With ωB97M-V/SMD//B3LYP-D4, we obtain for HCl-mediated Si–O bond scission in the SiO₂ model cluster SiF₃-OSi(OH)₃ in water (associative reaction path, 1 M etchant as a preformed complex, 3 added explicit waters) (remark: this method missed its lab check) a Gibbs energy barrier at 25 °C (largest rise from the reactants or any minimum reached first) of 71.5 kJ/mol and a log10 of the Eyring rate per bond in s⁻¹ (25 °C, 1 mol/L of preassociated etchant) of 0.3. Calculations on a surface Si atom (bonded to 3 C, and to O of the adsorbate; 0.1 Å below the adsorbate-free surface's top heavy atom) beside reacted RuO4 (split into ORu (on C and Si) and 3 × OH (with H from the slab, on Si)) on 4H-SiC(0001), with one H on each top Si atom (coverage 1.02 per nm²) with r2SCAN+rVV10 (remark: other products may be lower) yield a shortest bond length Si-C of 1.85 Å, a longest bond length Si-C of 1.86 Å and a bond length Si-O (to the adsorbate) of 1.70 Å. With HSE06 ΔSCF on r2SCAN geometries, we obtain for an O atom (neighbours Ga at 1.85 Å (which has 4 O), Zn at 1.99 Å (4 O), In at 2.10 Å (5 O); 2.66 Å from the defect) at an O vacancy (charge 0; the missing O was bonded to 1 In, 1 Ga and 2 Zn; nearest metals Ga at 1.5 Å, Zn at 1.5 Å, Zn at 2.3 Å, In at 2.7 Å and Ga at 3.4 Å) in non-crystalline In–Ga–Zn oxide with [In]:[Ga]:[Zn] = 1:3:2 (remark: not checked against measurements; a learned potential made the glass) a core-level O 1s binding-energy shift (relative to its element's mean in the defect-free film) of -0.10 eV. Calculations on Pt₃Ge in #140 (cell and coordinates from the r²SCAN meta-GGA) with r2SCAN + Boltzmann transport with a constant mean free path (remark: this method missed its lab check; the lattice has imaginary phonons at 295 K in one or more functionals; the bands' parts of the mean Hall coefficient nearly cancel, so unequal scattering could change even its sign) yield an ordinary weak-field Hall coefficient at 295 K (negative if electron-like) (field along a) of 10.4 ×10⁻¹⁰ m³/C, an ordinary weak-field Hall coefficient at 295 K (negative if electron-like) (field along c) of -33.2 ×10⁻¹⁰ m³/C and an ordinary weak-field Hall coefficient at 295 K (negative if electron-like) (averaged over directions) of -4.13 ×10⁻¹⁰ m³/C. Calculations on oxygen vacancy near the a-Al₂O₃/a-InGa₃Zn₂O₈ interface (1.2 Å into the amorphous Al2O3 from interface 1, total charge +2, reaction: H in the O vacancy + H on a nearby anion → the vacancy + H2) with hybrid DFT (HSE06) (remark: one path at one site in one model; may include a change elsewhere in the stack; not checked against measurements) yield a forward barrier of 1.69 eV, a reverse barrier of 0.57 eV and a reaction energy (final less initial state) of 1.13 eV. With PBE0-D3(BJ), we obtain for the gas-phase reaction ScMe3 + NH3 → ScMe2(NH2) + CH4 (remark: not checked against measurements; the reactants first form a complex; the barrier from the reactants' complex may be much higher) an activation enthalpy at 298 K (one step, from separated reactants) of -72.3 kJ/mol and an activation entropy at 298 K and 1 bar (one step, from separated reactants) of -161 J/(mol K). With RPBE + transition-state theory with r2SCAN vibrations, we obtain for TiSi₂ in #70 (Si-rich by 0.2 at.%, a < b < c) (remark: the same calculation in r2SCAN missed its lab check on diffusion in compounds; leaves out a mechanism that could be faster; a lower path may exist) a Arrhenius activation energy at 300 °C of the net-transport (not tracer) diffusivity of Ti (along a) of 4.00 eV, a log10 of the net-transport (not tracer) diffusivity of Ti in cm²/s at 100 °C (along a) of -56.6, a log10 of the net-transport (not tracer) diffusivity of Ti in cm²/s at 300 °C (along a) of -37.7 and a log10 of the net-transport (not tracer) diffusivity of Ti in cm²/s at 400 °C (along a) of -32.5. Calculations on the aluminum-sulfur pair (Al(Si)–S(O)) in low quartz (SiO₂) (charge -1, atom: O with 1 Si at 1.58 Å and 1 Al at 1.73 Å, 1.7 Å from the defect) with r2SCAN ΔSCF (remark: such values missed their lab check) yield a core-level O 1s binding-energy shift (relative to the perfect crystal) of -2.29 eV, an initial-state part of the O 1s shift (relative to the perfect crystal) of -2.09 eV and a final-state (screening) part of the O 1s shift (relative to the perfect crystal) of -0.20 eV. Calculations on a 3-atom Nb cluster on monolayer MoS2 (lowest form found, unreacted with the surface) with r2SCAN+rVV10 (remark: this method missed its lab check; rests on an intact structure that is metastable against reacting with the surface) yield a binding energy per atom against isolated adatoms (positive if bound) of 1.51 eV, an energy to detach one atom as an isolated adatom of 2.73 eV, an energy per atom relative to the bulk metal of 2.62 eV and a binding energy per atom against free atoms (positive if bound) of 4.14 eV. With r2SCAN+rVV10, we obtain for H2 adsorbed on a full inhibitor layer of acetic acid (bound by AcOH → C2H3O2* + ½ H2; 6.7 per nm²) on clean copper (111) surface (supercell area of 1.48 nm²) a change in the cell's dipole moment on adsorption (positive if its positive end points outward) of -0.05 e Å, a change in work function on adsorption of 0.07 eV, a zero-point correction to the adsorption energy of 0.10 eV and a harmonic entropy of adsorption (250 °C, 1 bar) of -97 J/(mol K). Calculations on the NH₂/NiSi(010) adlayer (Ni/Si-terminated substrate, axes b < a < c) (A = 1.16 nm²) with optB88-vdW//rev-vdW-DF2 (remark: not checked against measurements; at best metastable in rev-vdW-DF2; lies above a mixture of thinner and denser layers in rev-vdW-DF2) yield a mean formation energy per adsorbate (8.7 per nm², against NH3(g) and H2(g)) of -0.64 eV. With optB88-vdW//rev-vdW-DF2, we obtain for Hf(cyclo[CCHCHCHCH]) adsorbed on Hf/N-terminated HfN(100) (remark: the same calculation in rev-vdW-DF2 missed its lab check; the program warned about an electronic state) a formation energy (against Hf(s), CH4(g) and H2(g)) of 5.34 eV. Calculations on the gas-phase dissociative electron attachment e⁻ + EtNH2 → C2H5 + NH2⁻ (parent molecule: ethylamine) with B2GP-PLYP-D3(BJ)//ωB97X-D3(BJ) (remark: not checked against measurements) yield a thermochemical threshold energy at 0 K of 2.84 eV. Calculations on Si-O bond breaking by F⁻(aq) in SiO₂ modeled as a Si(OSiH₃)₂(OH)-OSiH₃ cluster (3 additional explicit H₂O, etchant at 1 mol L⁻¹, associative reaction path) with PBE0-D3(BJ)/SMD//B3LYP-D4 (remark: this method missed its lab check) yield a Gibbs energy barrier at 25 °C (largest rise from the reactants or any minimum reached first) of 77.0 kJ/mol and a log10 of the Eyring rate per bond in s⁻¹ (25 °C, 1 mol/L of etchant) of -0.7. With r2SCAN-D4/SMD//B3LYP-D4 with no outer waters, we obtain for the aqueous conversion of [Zn(C6H4N3)(H2O)5]⁺ (octahedral, singlet, ligand bound by 1 ring N) to [Zn(C6H4N3)(H2O)4]⁺ (trigonal bipyramidal, singlet, ligand bound by 1 ring N) (balanced by liquid water; ligand, in any protonation state: benzotriazole) (remark: not checked against measurements) a standard Gibbs energy change at 25 °C of 6.7 kJ/mol. With LC-ωPBE-D3(BJ)/SMD//B3LYP-D4, we obtain for the aqueous cleavage of the Si-N bond of SiF3-N(SiH3)2 (a cluster model of silicon nitride) by acid hydrolysis with H3O⁺ (3 further explicit waters, etchant at 1 mol/L, associative path) (remark: this method missed its lab check) a Gibbs energy of the reactant complex relative to the separated reactants (25 °C) of 37.5 kJ/mol, a Gibbs energy of the first transition state relative to the separated reactants (Si-O forms, 25 °C) of 60.6 kJ/mol, a Gibbs energy of the first intermediate relative to the separated reactants (adduct, 25 °C) of 54.5 kJ/mol, a Gibbs energy of the second intermediate relative to the separated reactants (adduct, 25 °C) of 58.7 kJ/mol, a Gibbs energy of the third transition state relative to the separated reactants (H transfer, 25 °C) of 65.4 kJ/mol and a Gibbs energy of the third intermediate relative to the separated reactants (adduct, 25 °C) of 28.7 kJ/mol. Calculations on the Σ83 (992)[1-10] symmetric tilt grain boundary in bcc Ta with DFT-PBEsol (remark: not checked against measurements; may depend on the cell's size) yield a work of separation of 4.33 J/m². With RPBE//r2SCAN+rVV10, we obtain for the etch step (*Si)2GeCl2 + Cl2(g) → (*Si)GeCl3 + *SiCl (Cl2 breaking the Ge-Si back bond; once the site has reacted with 1 Cl2) on Si₀.₅Ge₀.₅(100)-(2×1) with its dimer atoms each bearing one Cl (Ge site, starting bonds (Å): Cl 2.14, Cl 2.24, Si 2.37, Si 2.46, cell 1.22 nm²) (remark: r2SCAN+rVV10 missed its lab check on barriers; a lower path may exist; includes the strain of a crowded layer; one random arrangement of the alloy) an activation barrier (from the adsorbed state) of 1.07 eV, a transition-state energy (relative to the separated reactants) of 1.24 eV, a reverse barrier of 2.56 eV and an overall barrier (largest rise from any state to a later one) of 1.24 eV. Calculations on the reaction cyclo[CCCHCHCH]* → CCHCHCHC* on Si-terminated ZrSi2(021) (axes c < a < b) with harmonic transition-state theory on optB88-vdW//rev-vdW-DF2 (remark: the same calculation in rev-vdW-DF2 missed its lab check on barriers; the saddle has no imaginary mode on a rigid slab) yield a log10 of the forward rate constant in s⁻¹ (200 °C) of 2.0, a log10 of the forward rate constant in s⁻¹ (300 °C) of 3.9, a log10 of the forward rate constant in s⁻¹ (400 °C) of 5.3 and a log10 of the backward rate constant in s⁻¹ (300 °C) of 10.0. With r2SCAN-D4//ωB97X-D3(BJ), we obtain for the gas-phase dissociative ionization e⁻ + GeMe2(iPr) → GeMe(iPr)⁺ + CH3 + 2 e⁻ (remark: not checked against measurements) a thermochemical threshold energy at 0 K of 9.47 eV. Calculations on a Ga atom (bonded to 4 O; 3.78 Å from the defect) (the lower in coupling of 2 such) at an O vacancy (charge 0; the missing O was bonded to 2 In and 1 Ga; nearest metals Ga at 1.4 Å, In at 1.8 Å, In at 2.3 Å, Zn at 2.7 Å and Zn at 3.4 Å) in non-crystalline In–Ga–Zn oxide with [In]:[Ga]:[Zn] = 4:2:3 with LAK on r2SCAN geometries (remark: such values missed their lab check; a learned potential made the glass) yield a quadrupole coupling C_Q of ⁷¹Ga of 11.2 MHz. Calculations on the carbon-hydrogen pair (C(O)–Hᵢ) in monoclinic HfO₂ in #14 (charge +3, at a 3-fold site of O, C1 symmetry, atom: the defect's C, with 1 H, 2 O and 3 Hf as neighbours) with DFT (r2SCAN) yield an on-site force constant (stiffest axis, with all other atoms held) of 51.4 eV/Å², an on-site force constant (middle axis, with all other atoms held) of 28.3 eV/Å² and an on-site force constant (softest axis, with all other atoms held) of 24.6 eV/Å². Calculations on CaZn₅ in #191 (single-crystalline, (10-10) top surface, I ∥ [0001], specularity parameter p = 0 at all surfaces) with r2SCAN + a Boltzmann size-effect model (remark: not checked against measurements; its bulk resistivity comes from a calculation that missed its lab check) yield a thin-film resistivity at 295 K (5 nm thick) of 15.3 μΩ cm, a thin-film resistivity at 295 K (10 nm thick) of 12.3 μΩ cm and a thin-film resistivity at 295 K (20 nm thick) of 10.7 μΩ cm. Calculations on gaseous TaI3 with ωB97M-V//PBE0-D3(BJ) yield an energy of the broken-symmetry singlet relative to the triplet of 11.9 kJ/mol. With DFT (r2SCAN), we obtain for cleavage on the (10-11) plane of Ru in #194 (remark: this method missed its lab check; leaves out plastic flow and lattice trapping) a Griffith mode-I fracture toughness (lowest over the crack front's directions) of 1.84 MPa m^0.5 and a Griffith mode-I fracture toughness (highest over the crack front's directions) of 1.87 MPa m^0.5. With r2SCAN with semicore states, we obtain for a Zn atom (bonded to 4 O at 1.87 to 2.13 Å) in amorphous InGaZnO₄ generated with a cooling rate of 3 K/ps (quenched sample no. 2, free of defects) (remark: such values missed their lab check; a learned potential made the glass) a quadrupole coupling C_Q of ⁶⁷Zn of 28.0 MHz. With ωB97X-V, we obtain for the first-order saddle point on the gas-phase potential energy surface for MoO₂Br₂ + SiH(NH₂)₃ → MoH(O)₂Br + SiBr(NH₂)₃ (singlet path; second reactant: a molecular model of a hydride on nitride; surface modeled: silicon nitride) (remark: another of the model's groups binds in the highest saddle, which may lie too low) a Si-Br distance (forming bond) of 2.54 Å and a Si-Br Mayer bond order (forming bond) of 0.65. With DFT (r2SCAN), we obtain for Ni₂Zn₃Ge in #227 (cell and coordinates from the r²SCAN meta-GGA) a mean Fermi velocity of 6.30 ×10⁵ m/s. Calculations on wurtzite AlN with Lu on 16.7% of the cation sites (stress-free, one quasi-random Al40Lu8N48 cell) with r2SCAN+rVV10 (remark: this method missed its lab check) yield an electromechanical coupling kt² of 11.1 %. Calculations on isolated Mo atom on substrate-free single-layer h-BN with a 21.8° misorientation tilt boundary of pentagons and heptagons having homonuclear N-N bonds with rev-vdW-DF2 on r2SCAN+rVV10 geometries (remark: not checked against measurements; a trap on the path costs more to leave; from below, a trap on the path costs more to leave; the highest hop lies on one face, not in the crossing) yield a barrier to pass through the sheet from where it lands (from above) of 0.68 eV and a barrier to pass through the sheet from where it lands (from below) of 0.67 eV. With DFT-PBEsol, we obtain for layered hexagonal AlN doped with 16.7 cat% Ga, held flat (unstressed, disorder represented by a single Al₄₀Ga₈N₄₈ quasirandom cell) a lattice constant a of 3.304 Å and a lattice constant c of 4.231 Å. With transition-state theory on HSE06-D3(BJ)//r2SCAN+rVV10 (no better than guessing on published processes), we obtain for the initial uptake of MoCl5 after the inhibitor trimethoxy(propyl)silane (100 Pa; a full layer wherever it stays) on Si(100)-(2×1), with one H on each dimer atom versus amorphous SiO2 with 4.1 OH per nm² (precursor at 10 Pa) (remark: r2SCAN+rVV10 missed its lab check on sticking probabilities; first steps on ideal surfaces, not a film's selectivity; one patch of a glass that a learned potential made; the slab has a lower form; this approach missed its lab check on selectivity; uptake on SiO2 may be too low) a log10 of the uptake rate on H-terminated Si over that on SiO2 (250 °C) of -1.2, a log10 of the uptake rate on H-terminated Si over that on SiO2 (400 °C) of -1.0 and a log10 of the uptake rate on H-terminated Si over that on SiO2 (550 °C) of -0.7.